Simulation summary

* NaLa6FeI12 [R-3, #148]: r²SCAN+rVV10 degree of spin polarisation of a current flowing in the best direction 0.0 %, maximum altermagnetic spin splitting 0.00 eV, average AM spin splitting 0.000 eV
* LiLa3MnSb4 [I212121]: DFT-r2SCAN degree of spin polarisation of a current flowing in the best direction 0.0 %, maximum altermagnetic spin splitting 0.00 eV, average AM spin splitting 0.000 eV, E(lowest non-altermagnetic order) − E(lowest altermagnetic order) -7.5 meV per magnetic atom
* SrRuOF4 [C2/c]: DFT-r2SCAN degree of spin polarisation of a current flowing in the best direction 0.0 %, maximum altermagnetic spin splitting 0.00 eV, average AM spin splitting 0.000 eV, E(lowest non-altermagnetic order) − E(lowest altermagnetic order) -0.4 meV per magnetic atom
* CsVH3 [P4/mmm, #123]: r²SCAN+rVV10 degree of spin polarisation of a current flowing in the best direction 41 %, maximum altermagnetic spin splitting 0.65 eV, average AM spin splitting 0.215 eV, E(lowest non-altermagnetic order) − E(lowest altermagnetic order) 0.1 meV per magnetic atom
* InTiBr3 [C2/m, #12]: r²SCAN+U+rVV10 degree of spin polarisation of a current flowing in the best direction 0.0 %, maximum altermagnetic spin splitting 0.00 eV, average AM spin splitting 0.000 eV
* Mo3O5 [C2/c, #15]: r²SCAN+U degree of spin polarisation of a current flowing in the best direction 0.0 %, maximum altermagnetic spin splitting 0.00 eV, average AM spin splitting 0.000 eV, E(lowest non-altermagnetic order) − E(lowest altermagnetic order) -42.8 meV per magnetic atom
* Cs2OsBrClF4 [Fmm2, #42]: r²SCAN+rVV10 degree of spin polarisation of a current flowing in the best direction 0.0 %, maximum altermagnetic spin splitting 0.00 eV, average AM spin splitting 0.000 eV
* Cr2TiO5 [Cc]: r²SCAN+U degree of spin polarisation of a current flowing in the best direction 0.0 %, maximum altermagnetic spin splitting 0.00 eV, average AM spin splitting 0.000 eV, E(lowest non-altermagnetic order) − E(lowest altermagnetic order) -5.4 meV per magnetic atom
* MnSbO4 [I41md]: r²SCAN+U degree of spin polarisation of a current flowing in the best direction 0.0 %, maximum altermagnetic spin splitting 0.00 eV, average AM spin splitting 0.000 eV, E(lowest non-altermagnetic order) − E(lowest altermagnetic order) -49.3 meV per magnetic atom
* Ba2NiMn2O5 [I-4m2, #119]: DFT-r2SCAN degree of spin polarisation of a current flowing in the best direction 0.0 %, maximum altermagnetic spin splitting 0.00 eV, average AM spin splitting 0.000 eV
* MnSeO3 [Cc, #9]: r²SCAN+U degree of spin polarisation of a current flowing in the best direction 0.0 %, maximum altermagnetic spin splitting 0.00 eV, average AM spin splitting 0.000 eV, E(lowest non-altermagnetic order) − E(lowest altermagnetic order) -1.3 meV per magnetic atom
* CsNiFeF6 [P-4m2]: r²SCAN+U degree of spin polarisation of a current flowing in the best direction 0.0 %, maximum altermagnetic spin splitting 0.00 eV, average AM spin splitting 0.000 eV, E(lowest non-altermagnetic order) − E(lowest altermagnetic order) 0.0 meV per magnetic atom
* BeCoO2 [P4_12_12, #92]: r²SCAN+U degree of spin polarisation of a current flowing in the best direction 0.0 %, maximum altermagnetic spin splitting 0.00 eV, average AM spin splitting 0.000 eV, E(lowest non-altermagnetic order) − E(lowest altermagnetic order) 0.0 meV per magnetic atom
* CrV2F6 [P21/c]: r²SCAN+U+rVV10 degree of spin polarisation of a current flowing in the best direction 0.0 %, maximum altermagnetic spin splitting 0.00 eV, average AM spin splitting 0.000 eV, E(lowest non-altermagnetic order) − E(lowest altermagnetic order) -3.1 meV per magnetic atom
* FeCrBr4 [P2_12_12, #18]: r²SCAN+U+rVV10 degree of spin polarisation of a current flowing in the best direction 0.0 %, maximum altermagnetic spin splitting 0.00 eV, average AM spin splitting 0.000 eV, E(lowest non-altermagnetic order) − E(lowest altermagnetic order) -11.6 meV per magnetic atom
* CrNbTcO6 [P4_2nm, #102]: r²SCAN+U degree of spin polarisation of a current flowing in the best direction 0.0 %, maximum altermagnetic spin splitting 0.00 eV, average AM spin splitting 0.000 eV, E(lowest non-altermagnetic order) − E(lowest altermagnetic order) -4.5 meV per magnetic atom
* Mn2GeO6 [P-42_1m, #113]: DFT-r2SCAN degree of spin polarisation of a current flowing in the best direction 0.0 %, maximum altermagnetic spin splitting 0.00 eV, average AM spin splitting 0.000 eV, E(lowest non-altermagnetic order) − E(lowest altermagnetic order) -1.9 meV per magnetic atom
* YCrS3 [Pnma, #62]: DFT-r2SCAN degree of spin polarisation of a current flowing in the best direction 0.0 %, maximum altermagnetic spin splitting 0.00 eV, average AM spin splitting 0.000 eV, E(lowest non-altermagnetic order) − E(lowest altermagnetic order) -1.6 meV per magnetic atom
* BaPr2NiO5 [Immm, #71]: r²SCAN+U degree of spin polarisation of a current flowing in the best direction 0.0 %, maximum altermagnetic spin splitting 0.00 eV, average AM spin splitting 0.000 eV
* Fe2AlO4 [Imma, #74]: r²SCAN+U degree of spin polarisation of a current flowing in the best direction 0.0 %, maximum altermagnetic spin splitting 0.00 eV, average AM spin splitting 0.000 eV, E(lowest non-altermagnetic order) − E(lowest altermagnetic order) -13.0 meV per magnetic atom
* defect pyrochlore PbReO3: DFT-r2SCAN degree of spin polarisation of a current flowing in the best direction 0.0 %, maximum altermagnetic spin splitting 0.00 eV, average AM spin splitting 0.000 eV, E(lowest non-altermagnetic order) − E(lowest altermagnetic order) -38.2 meV per magnetic atom
* NiNb2O6 [Pbcn, #60]: r²SCAN+U degree of spin polarisation of a current flowing in the best direction 0.0 %, maximum altermagnetic spin splitting 0.00 eV, average AM spin splitting 0.000 eV, E(lowest non-altermagnetic order) − E(lowest altermagnetic order) 0.0 meV per magnetic atom
* FeVO3(OH) [Pmn2_1, #31]: r²SCAN+U degree of spin polarisation of a current flowing in the best direction 0.0 %, maximum altermagnetic spin splitting 0.00 eV, average AM spin splitting 0.000 eV, E(lowest non-altermagnetic order) − E(lowest altermagnetic order) -11.5 meV per magnetic atom
* Cs2WCl6 [I4/mmm, #139]: r²SCAN+rVV10 degree of spin polarisation of a current flowing in the best direction 0.0 %, maximum altermagnetic spin splitting 0.00 eV, average AM spin splitting 0.000 eV
* GaV2O4 [I4_1/amd, #141]: r²SCAN+U degree of spin polarisation of a current flowing in the best direction 85 %, maximum altermagnetic spin splitting 0.88 eV, average AM spin splitting 0.095 eV
* KV2F7 [Imma, #74]: r²SCAN+U+rVV10 degree of spin polarisation of a current flowing in the best direction 0.0 %
* NaMnF4 [I41md]: r²SCAN+U degree of spin polarisation of a current flowing in the best direction 0.0 %, maximum altermagnetic spin splitting 0.00 eV, average AM spin splitting 0.000 eV, E(lowest non-altermagnetic order) − E(lowest altermagnetic order) -13.0 meV per magnetic atom
* KCr2H6 [I4_1/amd, #141]: DFT-r2SCAN degree of spin polarisation of a current flowing in the best direction 0.0 %, maximum altermagnetic spin splitting 0.00 eV, average AM spin splitting 0.000 eV, E(lowest non-altermagnetic order) − E(lowest altermagnetic order) -27.1 meV per magnetic atom
* CoVO(PO4) [C2/c, #15]: r²SCAN+rVV10 degree of spin polarisation of a current flowing in the best direction 0.0 %, maximum altermagnetic spin splitting 0.00 eV, average AM spin splitting 0.000 eV, E(lowest non-altermagnetic order) − E(lowest altermagnetic order) -13.1 meV per magnetic atom
* Cu2BeO3 [Cmc2_1, #36]: DFT-r2SCAN degree of spin polarisation of a current flowing in the best direction 0.0 %, maximum altermagnetic spin splitting 0.00 eV, average AM spin splitting 0.000 eV, E(lowest non-altermagnetic order) − E(lowest altermagnetic order) -74.4 meV per magnetic atom
* KReCl6 [C2/c, #15]: DFT-r2SCAN degree of spin polarisation of a current flowing in the best direction 0.0 %, maximum altermagnetic spin splitting 0.00 eV, average AM spin splitting 0.000 eV, E(lowest non-altermagnetic order) − E(lowest altermagnetic order) -3.0 meV per magnetic atom
* Cs2CuHgCl6 [P42/mnm]: r²SCAN+rVV10 degree of spin polarisation of a current flowing in the best direction 0.0 %, maximum altermagnetic spin splitting 0.00 eV, average AM spin splitting 0.000 eV, E(lowest non-altermagnetic order) − E(lowest altermagnetic order) -5.3 meV per magnetic atom